PBE gives Li2TaNbO6 (space group C2) a volume of 12.5 Å³/atom.

rigid-ion Morse (force field) predicts that Mg4ZnO5 (space group #139) has a lowest optical phonon at the zone centre (negative if imaginary) of 127.5 cm⁻¹.